Calculated properties

| Crystal | Space group | Method | Result |
|---|---|---|---|
| Bi2 Br1 O5 Ta1 | C2/m, No. 12 | r²SCANh | volume 20.2 Å³/atom |
| In4 S4 Sn1 Te1 | R3m, No. 160 | r²SCAN+rVV10 | energy of formation -0.57 eV/atom |
| As1 Au2 Rb1 | I4_1/amd, No. 141 | HSE | theoretical band gap 1.26 eV |
| Rb1 S3 Ta1 | Cmc2_1, No. 36 | r²SCAN | net moment 0.00 μB/atom |